First-principles data

## AlGa$_5$N$_6$ (space group R3)
GFN1-xTB (tight binding) results
remark: without LO-TO splitting
ω$_{max}$(Γ): 500 1/cm

## Cd$_4$Zn$_2$SeTe$_5$ (space group Pmm2)
PET-MAD-S 1.6 (machine-learned potential) results
remark: without LO-TO splitting
ω$_{max}$(Γ): 191 1/cm